DFT results

RaSrO2 (R-3m, no. 166) by HSE06 => calculated energy band gap 3.84 eV
RbNaZn3O4 (Cm, no. 8) by r²SCAN shifted to the HSE06 gap => E_onset (direct absorption, α = 1/μm) 2.98 eV, calculated absorption onset energy minus bandgap 0.05 eV, E_onset (direct absorption, α = 10/μm) 3.88 eV, α_direct at λ = 589 nm 0.00 per μm, η_max of an ideal 0.5 μm thick solar cell (direct transitions only) 4.8 %